Simulation summary

Task: estimate the r2SCAN meta-GGA result for amorphous HfO<sub>2</sub> with a Pt<sub>3</sub>Al overlayer (remark: a learned potential made the glass; this method failed a lab check: effective work function on HfO₂).
Answer: effective work function 4.76 eV